First-principles data

wurtzite aluminum nitride, (Zn_Al–Mg_Al) defect complex, charge +1, spin 3/2, about C1 symmetry, nucleus: N with 2 Al at 1.87 Å, 1 Zn at 2.00 Å and 1 Mg at 2.04 Å, 3.31 Å from the atom with the most spin
functional: PBEsol on HSE06 geometries
remark: the ground state is unsure
isotropic hyperfine parameter A_iso of ¹⁴N: 3.16 MHz
nitrogen-14 anisotropic hyperfine parameter (A∥ − a)/2: 5.69 MHz
¹⁴N nuclear quadrupole coupling constant: 2.98 MHz
net unpaired spin inside the atomic Voronoi polyhedron: 0.463 electrons

h-BN (P63/mmc), Al on B's site next to Al on B's site, at the measured lattice, charge +1, spin 1/2, about C2 symmetry, nucleus: N with 3 B at 1.43 to 1.47 Å, 2.42 Å from the atom with the most spin, mean of 2 alike
functional: r²SCAN on HSE06 geometries
remark: in a test radical the isotropic part was over 25% off the all-electron value
isotropic hyperfine parameter A_iso of ¹⁴N: 4.25 MHz
nitrogen-14 anisotropic hyperfine parameter (A∥ − a)/2: 1.92 MHz